Compound & System & Theory & Remark & Initial-state Zn 1s core-level shift (CLS) from the mean Zn binding energy in the defect-free film [eV] & Initial-state zinc 1s core-electron binding energy minus that of the same atom without the defect [eV] \\
\hline
a-InGaZnO$_4$ (low density, 4.75 g/cc) & Zn atom (bonded to 4 O; to 3 O without the defect; 2.86 Å from the defect) at interstitial H (charge +1; as a hydroxyl; nearest metals In at 2.7 Å, In at 2.8 Å, Zn at 2.9 Å, In at 3.2 Å and In at 3.6 Å) & r2SCAN & not checked against measurements; a learned potential made the glass; includes a lasting rearrangement of the glass; without the cell's charged background, about 0.2 eV higher per unit of positive charge; with the core hole its sign may differ & 0.38 & -0.19 \\